First-principles data

Q: What does PBE0-D3(BJ)//ωB97X-D3(BJ) give for gas-phase negative ion formation via e⁻ + YCl3(C2H4) → YCl2(C2H4) + Cl⁻ (remark: not checked against measurements)?
A: The thermochemical reaction threshold ΔE(0 K) is 1.11 eV.

Task: estimate the HISS result for interstitial H in amorphous In-Ga-Zn oxide (In:Ga:Zn = 4:2:3) (remark: a learned potential made the glass; the activation energy is too high, to judge by measurements).
Answer: standard deviation across samples of the long-range diffusion barrier starting from the lowest-energy site, charge +1 0.24 eV

Task: estimate the harmonic transition-state theory on r2SCAN+rVV10//rev-vdW-DF2 result for the elementary step CHNH* → CNH* + H* at the Hf/N-terminated (100) surface of HfN (remark: the same calculation in rev-vdW-DF2 missed its lab check on barriers; the program warned about an electronic state).
Answer: log10(k_1/s⁻¹), forward step, T = 200 °C 3.4, log10(k_1/s⁻¹), forward step, T = 300 °C 5.1, log10(k_1/s⁻¹), forward step, T = 400 °C 6.3 and log10 k_b (s⁻¹ per site, unit coverages) at 300 °C 6.5

Q: What does ωB97M-V//ωB97X-D3(BJ) give for the PF3⁻ + Ru(PF3)3 fragmentation channel in DEA to gaseous Ru(PF3)4 (remark: not checked against measurements; a ground state's spin is unsure)?
A: The thermochemical reaction threshold ΔE(0 K) is 2.16 eV.

Task: estimate the PBE0-D3(BJ)//ωB97X-D3(BJ) result for the gas-phase dissociative electron attachment e⁻ + GeMe2(NMe2) → GeMe2 + NMe2⁻ (remark: not checked against measurements; a structure keeps a stray imaginary mode).
Answer: thermochemical reaction threshold ΔE(0 K) 1.63 eV

Q: What does HSE06 hybrid DFT give for a single Ge atom adsorbed on free-standing puckered GeS monolayer (remark: such sites, shapes and spins missed their lab check)?
A: The μ_spin, net, at charge +2 is 0.0 Bohr magnetons, the μ_spin, net, at charge +1 is 1 Bohr magnetons, the μ_spin, net, at charge 0 is 0.0 Bohr magnetons, the μ_spin, net, at charge -1 is 1 Bohr magnetons and the μ_spin, net, at charge -2 is 0.0 Bohr magnetons.

Task: estimate the ωB97X-D3(BJ) result for the gas-phase abstraction Rh(C2H4)2(acac) + OH → Rh(CH3C(O)CHC(CH2)O)(C2H4)2 + H2O (acac: acetylacetonate).
Answer: charge on Rh in the first product from Hirshfeld population analysis 0.36 e, length of the newly formed O–H bond in the second product 0.96 Å, MBO of the newly formed O–H bond in product 2 1.00 and Hirshfeld atomic charge of O in the second reaction product -0.33 e

Q: What does r2SCAN meta-GGA give for the F_O defect in a-In-Ga-Zn-O with a cation ratio of In:Ga:Zn = 1:1:4 (O site originally coordinated by three Zn at 1.91, 1.95 and 1.96 Å and one In at 2.18 Å) (remark: a learned potential made the glass; not checked against measurements; one site in one model; includes a lasting rearrangement of the glass)?
A: The (+1/−1) charge transition level below the CBM is -1.25 eV.

Q: What does HSE06 on r2SCAN geometries give for a Ga atom (neighbours O at 1.82, 1.85, 1.89 and 1.95 Å; nearest metal Ga at 3.03 Å; 2.82 Å from the defect) at interstitial H (charge 0; as H on metal; nearest metals Zn at 1.7 Å, Ga at 2.2 Å, Zn at 2.8 Å, Ga at 2.8 Å and Ga at 3.0 Å) in amorphous InGaZnO4 (remark: a learned potential made the glass; this method's Ga and In couplings were 30 to 70% too small in two measured radicals; the isotropic part lacks core polarization; this form is never the stable one in HSE06)?
A: The isotropic ⁶⁹Ga hyperfine interaction A_iso is -44.9 MHz, the principal ⁶⁹Ga hyperfine coupling constant of smallest magnitude is -43.0 MHz, the ⁶⁹Ga hyperfine tensor eigenvalue of second-largest magnitude is -45.6 MHz and the ⁶⁹Ga hyperfine tensor eigenvalue of greatest magnitude is -46.1 MHz.

Task: estimate the LC-ωPBE-D3(BJ)/SMD//B3LYP-D4 result for the aqueous cleavage of the Ga-As bond of Ga(OH)2(H2O)-AsH2 (a cluster model of GaAs) by water (3 further explicit waters, in pure water, hydrolysis) (remark: this method missed its lab check; includes the metal's uptake of water; the metal may hold too few waters).
Answer: free energy of the pre-reaction complex with respect to the isolated reactants at 25 °C 0.3 kJ mol⁻¹, Gibbs free energy change from the isolated reactants to the first transition state, which involves hydrogen transfer, at 25 °C 61.0 kJ mol⁻¹, Gibbs free energy of the intermediate (bond intact, no new ligand other than water on the metal) relative to the separated reactants at 25 °C 13.8 kJ mol⁻¹ and ΔG_PC relative to isolated reactants (T = 25 °C) -3.3 kJ mol⁻¹

Task: estimate the r2SCAN meta-GGA result for N on O's site in bixbyite In2O3 (Ia-3) (charge +2, C1 symmetry, atom: the defect's N, with 1 O and 3 In as neighbours).
Answer: single-atom spring constant k_max along the stiffest direction with all other atoms clamped 26.6 eV/Å², on-site IFC (intermediate axis, other atoms fixed) 8.30 eV/Å² and smallest eigenvalue of the on-site force-constant matrix with all other atoms held fixed 8.03 eV/Å²

Task: estimate the optB88-vdW//rev-vdW-DF2 result for the CH3NC(CH3)O/Ir(111) adsorption system (remark: the same calculation in rev-vdW-DF2 missed its lab check).
Answer: ΔE_form (ref. CH4(g), NH3(g), H2O(g), H2(g)) 1.84 eV

Q: What does DFT-LDA give for a parallel bilayer of HfSe2 in AbC CaB stacking (site letters run upward through the stack, cations lowercase and anions uppercase) (remark: not checked against measurements; rough, as the gap is nearly or fully closed)?
A: The interlayer sliding energy measured from the AbC AbC registry is 87.08 meV per unit cell and the vdW gap d_vdW (atomic plane to atomic plane) is 3.506 Å.

Q: What does ωB97M-V//ωB97X-D3(BJ) give for the gas-phase dissociative ionization e⁻ + SnCl4(py) → SnCl3(py) + Cl⁺ + 2 e⁻ (py: pyridine) (remark: not checked against measurements)?
A: The thermochemical reaction threshold ΔE(0 K) is 16.38 eV.

Task: estimate the HSE06 ΔSCF on r2SCAN+rVV10 geometries result for a surface F atom (bonded to Si; level with the surface's top heavy atom; one of 9 alike) of β-Si3N4(0001) with 6.0 F and 6.0 NH per nm² (remark: its lab check passed, but had no case like this).
Answer: F 1s binding energy (referenced to the vacuum level, calibrated to one measured line) 691.78 eV

Q: What does r2SCAN on HSE06 geometries give for the N self-interstitial in cubic BN (charge 0, spin 1/2, about D2 symmetry, nucleus: B with 4 N at 1.53 to 1.57 Å, 3.58 Å from the atom with the most spin, mean of 4 alike) (remark: in a test radical the isotropic part was over 25% off the all-electron value)?
A: The isotropic component of the boron-11 hyperfine interaction is 7.74 MHz and the axial part b of the boron-11 hyperfine tensor (where A∥ = a + 2b) is 1.24 MHz.

Task: estimate the PBE0-D3(BJ) result for the gas-phase reaction Te(OEt)2 + H2O → Te(OH)(OEt) + EtOH (remark: not checked against measurements).
Answer: ΔH(298 K) of reaction 11.3 kJ mol⁻¹ and ΔS(298 K, 1 bar) for the reaction 33 J/(mol K)

Q: What does r2SCAN on HSE06 geometries give for substitutional Ag in diamond cubic Si (charge -2, spin 1/2, about C1 symmetry, nucleus: Si with 3 Si at 2.32 to 2.36 Å and 1 Ag at 2.44 Å, with the most spin) (remark: the isotropic part lacks core polarization)?
A: The ²⁹Si a_iso is -189 MHz and the A_dip(²⁹Si) (A∥ = A_iso + 2A_dip) is -28.5 MHz.

Task: estimate the LAK on r2SCAN geometries result for a Ga atom (bonded to 5 O; 2.34 Å from the defect) at an O vacancy holding one H (charge +1; as H on metal; the missing O was bonded to 3 Ga; nearest metals Ga at 1.8 Å, Ga at 2.3 Å, Ga at 2.8 Å, Ga at 3.0 Å and Ga at 3.1 Å) in amorphous phase of In-Ga-Zn-O with 1:4:1 cation stoichiometry (remark: such values missed their lab check; a learned potential made the glass).
Answer: C_Q(⁷¹Ga) 22.5 MHz

Q: What does harmonic transition-state theory on rev-vdW-DF2 give for the CH3N(CH3)CH2C(CH2)O* + O* → CH3N(CH3)CHC(CH2)O* + OH* step on the (111) surface of Cu (remark: this method missed its lab check on barriers)?
A: The log10 k_fwd (s⁻¹ per site, unit coverages) at 200 °C is 7.2, the log10 k_fwd (s⁻¹ per site, unit coverages) at 300 °C is 8.3, the log10 k_fwd (s⁻¹ per site, unit coverages) at 400 °C is 9.0 and the log10 k_b (s⁻¹ per site, unit coverages) at 300 °C is 5.2.

Task: estimate the transition-state theory on r2SCAN+rVV10 result for HfCl4 adsorbed on a full inhibitor layer of p-toluidine (bound by toluidine → C7H8N* + ½ H2; 2.0 per nm²) on clean (110) surface of tungsten (at a gas pressure of 10 Pa, in a 1.48 nm² simulation cell) (remark: not checked against measurements; with estimated vibrations).
Answer: lg θ_eq for molecular adsorption at 250 °C, with no reactions considered -1.4

Task: estimate the DFT (PBEsol) result for chromium replacing rhodium at the pure edge (1/2)⟨110⟩ dislocation in Rh (Fm-3m) (Burgers vector b = 1/2⟨110⟩, ξ = ⟨112⟩, glide on (111), linear defect density of 1 per 9.3 Å).
Answer: d_NN(Cr) in the bulk 2.63 Å, Lowdin charge of Cr, bulk 0.39 e and m_Hirshfeld(Cr) in the bulk 0.74 Bohr magnetons

Q: What does harmonic transition-state theory on optB88-vdW//rev-vdW-DF2 give for the reaction TaCp(CO)3* → TaCp(CO)2* + CO* on Si-terminated TaSi2(10-12) (remark: the same calculation in rev-vdW-DF2 missed its lab check on barriers; the surface itself rearranges; the barrier may be far too high, as the path may not begin at the reactant's lowest pose; an earlier saddle may be higher)?
A: The log10(k_1/s⁻¹), forward step, T = 200 °C is 4.7, the log10(k_1/s⁻¹), forward step, T = 300 °C is 6.3, the log10(k_1/s⁻¹), forward step, T = 400 °C is 7.4 and the log10 k_b (s⁻¹ per site, unit coverages) at 300 °C is 0.9.

Q: What does transition-state theory on rev-vdW-DF2//r2SCAN+rVV10 give for tricarbonyl(cycloheptatriene)molybdenum adsorbed on a full inhibitor layer of aniline (bound by aniline + OH* → C6H6N* + H2O; 4.5 per nm²), less one molecule per cell, on amorphous Al2O3 with 7.2×10¹⁴ OH/cm² (A = 1.11 nm² per cell) (remark: not checked against measurements; one patch of a glass that a learned potential made; the slab has a lower form; with estimated vibrations)?
A: The log10[k_des,mol (s⁻¹)] at 150 °C is 12.0.

Q: What does rev-vdW-DF2 give for Cl_S in free-standing monolayer 2H-WS2 under 4% biaxial tensile strain?
A: The favored charge state with the Fermi energy at the gap centre is 1 e.

Q: What does r2SCAN+rVV10 give for the reaction Si-O + HF → Si-F + H-O of one molecule with one Si-O bond in normal-density amorphous SiO2 generated by bond switching (single site chosen for a low-energy product: bond length 1.64 Å, Si under attack with 4 O neighbors, departing O with 2 Si neighbors and a bond angle of 143°) (remark: the glass is a bond-switching model)?
A: The zero-point contribution to the precursor-state energy (referenced to the gas-phase molecule and pristine glass) is 0.06 eV, the change in zero-point energy from the isolated gas molecule and empty glass to the transition state is -0.01 eV and the reaction-energy zero-point correction ΔZPE (free gas and pristine glass as reference) is 0.11 eV.

Task: estimate the r2SCAN+rVV10 result for a full inhibitor layer of (dimethylamino)trimethylsilane (bound by SiMe3(NMe2) → SiC3H9* + C2H6N*) on clean amorphous HfO2 (1.19 nm² supercell, coverage of 0.8 molecules/nm²) (remark: one more molecule would fit; one patch of a glass that a learned potential made; sensitive to the site).
Answer: slab highest occupied molecular orbital (HOMO) energy, E − E_vac -4.65 eV and conduction band minimum of the slab relative to vacuum -1.76 eV

Task: estimate the scalar-relativistic r2SCAN result for a pair of neutral Sr and Xe atoms in vacuum (energies in the center-of-mass system, collision at zero impact parameter, lowest state found) (remark: not checked against measurements).
Answer: r_min at 1 eV 2.813 Å, r_min at 3 eV 2.429 Å, r_min at 10 eV 2.034 Å, r_min at 30 eV 1.679 Å, r_min at 100 eV 1.291 Å and r_min at 300 eV 0.974 Å

Task: estimate the transition-state theory on rev-vdW-DF2//r2SCAN+rVV10 (no better than guessing on published processes) result for the initial uptake of (1-ethyl-1,4-cyclohexadiene)(ethylbenzene)ruthenium after the inhibitor 3-hexyne (100 Pa; a full layer wherever it stays) on clean Ru(0001) vs. SiOCH modelled as methylated a-SiO2 with 2.8 Si-CH3/nm² and 1.4 OH/nm² (partial pressure of the precursor: 10 Pa) (remark: this method missed its lab check on sticking probabilities; first steps on ideal surfaces, not a film's selectivity; one patch of a glass that a learned potential made; the limits are for a further step that takes 1 s or no time; the slab may have a lower form; this approach missed its lab check on selectivity; uptake on Ru(0001) is rough; uptake on SiOCH may be too low).
Answer: lower limit of log10 of the uptake-rate ratio Ru(0001)/SiOCH at 150 °C -80.7, lower limit of log10 of the uptake-rate ratio Ru(0001)/SiOCH at 250 °C -64.8, lower limit of log10 of the uptake-rate ratio Ru(0001)/SiOCH at 350 °C -54.0, upper limit of the log10 uptake-rate ratio Ru(0001)/SiOCH at 150 °C -78.2, upper limit of the log10 uptake-rate ratio Ru(0001)/SiOCH at 250 °C -60.2 and upper limit of the log10 uptake-rate ratio Ru(0001)/SiOCH at 350 °C -48.7

Task: estimate the ωB97M-V//ωB97X-D3(BJ) result for the gas-phase dissociation InMe3(OH2)⁺ → InMe3 + H2O⁺ (remark: not checked against measurements).
Answer: D(0 K) 5.33 eV

Task: estimate the r2SCAN on r2SCAN+rVV10 geometries result for a Mo atom (in ClMoO2; bonded to 2 O and Cl, and to Al of the surface) of the adsorbed product of the step MoO2Cl2 → MoO2Cl* + Cl* on bare Al(111) (coverage 0.91 per nm²) (remark: not fully relaxed in its magnetic state; the product may have lower forms).
Answer: initial-state Bader charge of Mo (no core hole) 0.77 e, final-state Bader charge of Mo, including the core-hole charge 0.46 e and Bader electrons gained by the adsorbate upon core-hole creation (overestimates the charge transfer) 1.09

Q: What does ωB97M-V with measured sublimation enthalpies give for the reaction MoCp(CO)2(NO)(g) + 3 NH3(g) → Mo(s) + 4 HCN(g) + 3 CO(g) + 5 H2(g) (remark: this method missed its lab check)?
A: The reaction enthalpy at 298 K is 5.42 eV.